{"compound": "delta-Al3Pd2", "space_group": "P-3m1, no. 164", "method": "r²SCAN", "a-axis length [Å]": 4.218, "c lattice constant [Å]": 5.161, "experimental value": "a = 4.219, c = 5.161 Å (D5_13)"}